Ni6InGaN [#216]; DFT-HSE06 (remark: doubtful: it includes the strain energy of another functional's geometry); mixing energy relative to Ni6In2N and Ni6Ga2N in the Fm-3m structure: 15.55 meV per atom